Calculated properties

compound & system & functional & remark & log10 of the uptake rate on Ru(0001) over that on Si3N4 (150 °C) \\
\hline
bare Ru(0001) versus amorphous Si3N4 with 4.3 NH2 and 4.3 NH per nm² & initial uptake of bis(ethylcyclopentadienyl)ruthenium after the inhibitor C6H6 (100 Pa; a layer with a one-molecule gap in each cell wherever it stays), precursor at 10 Pa & transition-state theory on optB88-vdW//r2SCAN+rVV10 (no better than guessing on published processes) & r2SCAN+rVV10 missed its lab check on sticking probabilities; first steps on ideal surfaces, not a film's selectivity; one patch of a glass that a learned potential made; the slab has a lower form; this approach missed its lab check on selectivity; uptake on Ru(0001) is rough; uptake on Si3N4 is rough & 17.3 \\